First-principles data

| compound | space group | system | functional | result |
|---|---|---|---|---|
| Cu5Zr | F-43m, no. 216 | - | linear response in PBEsol | EPC constant λ 0.47 |
| Au2Ra | P6/mmm, no. 191 | - | isotropic Eliashberg theory in PBEsol | Tc (isotropic Migdal–Eliashberg) 0.0 K |
| Pb2Pd3S2 | I213, no. 199 | - | r²SCAN | E_f -0.48 eV/atom |
| CoScSi | Pnma, no. 62 | - | r²SCAN | magnetic moment per atom 0.00 μB per atom |
| Pb3ZnAg2Ca3 | P-6m2, no. 187 | - | r²SCAN | magnetic moment per atom 0.00 μB per atom |
| SbCl2F | P-1 | - | r²SCAN+rVV10 | cell volume per atom 24.2 Å³ per atom |
| Li2Ge | P-3m1, no. 164 | - | PBEsol | magnetic moment per atom 0.00 μB per atom |
| RbSe | P63/m, no. 176 | - | r²SCAN | lowest plasma energy ħω_p over all polarisations 0.16 eV; integrated solar absorptance A_sol of an optically flat surface 77 % |
| BaAu | Fm-3m | - | r²SCAN | calculated Eg 0.00 eV |
| MoIn2S2 | P-3m1, no. 164 | - | r²SCAN+rVV10, from the Fermi surface | mean plasma frequency 5.13 eV |
| Rb2Po2O5 | P21/c | - | HSE06 with spin-orbit coupling | CBM spin splitting (HSE06) 0.000 meV; Eg (HSE06+SOC) 1.32 eV; HSE06 spin-splitting energy ΔE at the VBM 0.000 meV; CBM Rashba splitting coefficient calculated with HSE06 0.00 eV Å; VBM Rashba splitting coefficient calculated with HSE06 0.00 eV Å; Eg^dir − Eg (HSE06+SOC) 0.00 eV |
| Dy2PbSi2S8 | C2/c, no. 15 | - | r²SCAN | ε∞ 6.05; minimum optical phonon frequency at q = 0 29 1/cm; maximum phonon frequency ω_max at Γ (with NAC) 566 1/cm |
| PdAsP | C2, no. 5 | - | r²SCAN+rVV10 | ρ 6.50 g/cm³; energy above the lowest-energy combination of other phases 29 meV atom⁻¹; cohesive energy (E_coh) 4.08 eV/atom |
| NbON | Pmmn, no. 59 | - | r²SCAN+D4 | ρ 5.65 g/cm³; energy above the lowest-energy combination of other phases 152 meV atom⁻¹ |
| NaLaO2 | I41/amd | - | r²SCAN | magnetic moment per atom 0.00 μB per atom |
| Ag2TeBr6 | R-3 | - | r²SCAN+rVV10 | electron density-of-states effective mass 7.30 m₀; smallest principal value of the conduction-band effective mass tensor 1.36 m₀; electron effective mass in the heaviest direction 3.33 m₀; CB to CB+1 separation ΔE at the CBM k-point 0.28 eV; DOS effective mass md* for holes 8.28 m₀; mh* along the lightest direction 2.32 m₀ |
| Ag2Pd2Li | R-3m, no. 166 | compare: mixture | LDA | V_LDA 14.42 Å³ per atom; LDA formation energy -0.188 eV/atom |
| Sn2Rb2O3 | R-3m, no. 166 | - | an optimally tuned hybrid (PBE-based) | tuned SR EXX fraction 39.9 %; Wannier function spread (tuning orbital) 4.11 Å² |
| K2HfB2O6 | P-3, no. 147 | - | r²SCAN | ρ 4.10 g/cm³; energy above the lowest-energy combination of other phases 40 meV atom⁻¹; cohesive energy (E_coh) 6.24 eV/atom |
| La2O2Te | I4/mmm, no. 139 | - | r²SCAN | ρ 6.47 g/cm³; energy above the lowest-energy combination of other phases -219 meV atom⁻¹; cohesive energy (E_coh) 6.47 eV/atom |
| Mn2KAsSe | I4mm, no. 107 | - | r²SCAN | E_f -0.90 eV/atom |
| RbBrCl2 | Pnma, no. 62 | - | r²SCAN+rVV10 | cell volume per atom 30.1 Å³ per atom |
| YbBr2 | Pbcn, no. 60 | - | PBEsol | energy to promote an f electron to empty band states (Hubbard-I limit) 2.5 eV |
| NaGeP | R3m, no. 160 | - | PBE | E_f -0.29 eV/atom |
| PbBrCl | Pmn21 | - | r²SCAN | magnetic moment per atom 0.00 μB per atom |
| Cu2HfSr3Sb4 | I-42d, no. 122 | - | r²SCAN | E_f -0.63 eV/atom |
| tetragonal ZrOS | - | - | r²SCAN | static dielectric constant ε0 21.8 |
| CdHgNa7 | F222, no. 22 | - | r²SCAN | ρ 2.69 g/cm³; energy above the lowest-energy combination of other phases 10 meV atom⁻¹; cohesive energy (E_coh) 1.09 eV/atom; total density of states (TDOS) at EF 0.40 per eV per atom |
| LaAsTe | Pnma, no. 62 | - | r²SCAN+rVV10 | E_f -1.52 eV/atom |
| CrVO4-type InPO4 | - | - | r²SCAN with independent particles and G0W0's gap | ε∞ (IPA) 2.76 |
| RuGe | Pm-3m, no. 221 | element: Ge | PBEsol, harmonic | lowest non-acoustic phonon frequency at Γ using the PBEsol functional (negative values denote imaginary modes) 169 1/cm; highest Γ-point phonon frequency without LO-TO splitting (PBEsol) 169 1/cm; min ωph(q) over cell-doubling q (PBEsol, < 0 if imaginary) 114 1/cm; most negative imaginary-mode wavenumber calculated with the PBEsol functional (0 if none) 0 1/cm; maximum phonon frequency (PBEsol) 286 1/cm; average phonon frequency (PBEsol) 179 1/cm |
| WSi | P213 | - | PBEsol | magnetic moment per atom 0.00 μB per atom |